Within OFR2, HfPt in Cmcm (on the lattice of TiPt) is found to have a density of electronic states g(E) within roughly 0.2 eV on either side of the Fermi level of 0.567 states/eV per atom and a mean Fermi speed of 3.886 10⁵ m/s.
Nb₄C₂SeSTe₂ in #8 (+1.5% biaxial strain in the (100) plane, other dimensions held) was studied in rVV10, where its density of electronic states g(E) within roughly 0.2 eV on either side of the Fermi level equals 0.213 states/eV per atom, its strain energy per atom equals 6.727 meV per atom and its mean biaxial stress (tension positive) equals 3.747 GPa.